Calculated properties

We ran r²SCAN+rVV10 on the SnS monolayer (SnS structure type) (at +1% biaxial strain, uniform polarization reversal at fixed lattice, s is the path length over all atoms) (remark: not checked against measurements) and found that its off-centre displacement of the metal atoms along the armchair axis at s = 0.13 Å is 0.39 Å, its off-centre displacement of the metal atoms along the armchair axis at s = 0.33 Å is 0.25 Å, its off-centre displacement of the metal atoms along the armchair axis at s = 0.5 Å is 0.13 Å, its off-centre displacement of the metal atoms along the armchair axis at s = 0.71 Å is 0.03 Å and its off-centre displacement of the metal atoms along the armchair axis at s = 0.86 Å is 0.00 Å.